compound & case & method & remark & result \\
\hline
InGaZnO$_4$ quenched into the amorphous state at 270 K ps⁻¹ & Ga atom (bonded to 4 O; 3.65 Å from the defect) at interstitial H (charge +1; as a hydroxyl; nearest metals Ga at 2.3 Å, Zn at 2.5 Å, Zn at 2.7 Å, In at 2.8 Å and In at 3.5 Å) & HSE06 on r²SCAN geometries & such values missed their lab check; a learned potential made the glass; includes a lasting rearrangement of the glass & quadrupole coupling C_Q of ⁷¹Ga 11.1 MHz \\
non-crystalline Al$_2$O$_3$ with 7.2 surface OH groups per square nanometer & reaction O-H* + MoOCl4 → O-MoOCl3* + HCl at a full inhibitor layer of (dimethylamino)trimethylsilane (bound by SiMe3(NMe2) + H* → SiC3H9* + C2H7N; 2.7 per nm²), less one molecule per cell,, in-plane cell area 1.11 nm², pressure of the gas 10 Pa & transition-state theory on HSE06-D3(BJ)//r²SCAN+rVV10 & not checked against measurements; one patch of a glass that a learned potential made; the slab has a lower form; with estimated vibrations & log10 of the net rate per site in s⁻¹, ignoring competing reactions (250 °C) 4.2; log10 of the net rate per site in s⁻¹, ignoring competing reactions (400 °C) 4.1; log10 of the net rate per site in s⁻¹, ignoring competing reactions (550 °C) 4.0 \\